- zinc-blende SiGe, biaxial ε∥ = +0.75%, (001) plane: GW (G0W0@PBE) calculated direct band gap 2.169 eV
- Co2PtNi intermetallic (Cmmm), in the Co2PtPd lattice: DFT (PBE) magnetization M 1.19 Bohr magnetons per atom